r²SCAN+rVV10 predicts that InNiTe$_{3}$Zr (No. 11) has a mean Bader charge (Ni) of -0.05 e, a mean Bader charge (In) of 0.62 e, a mean Bader charge (Zr) of 1.68 e and a mean Bader charge (Te) of -0.75 e.

r²SCAN+U gives TlCuOsO5 (C2/c) an energy of formation of -1.0 eV per atom.

r2SCAN meta-GGA gives V5WRu2 (I4/mmm) a plasma frequency of 5.03 eV, a rms Fermi velocity of 4.70 ×10⁵ m/s, a resistivity times mean free path of 10.1 ×10⁻¹⁶ Ω m², a lowest plasma frequency of 4.56 eV, a highest plasma frequency of 5.25 eV and a resistivity times mean free path along best axis of 9.53 ×10⁻¹⁶ Ω m².

r²SCAN+rVV10 gives Sc4BBr6 (Pbam) a nearest neighbours (Sc–B) of 2.35 Å and a nearest neighbours (Sc–Br) of 2.71 Å.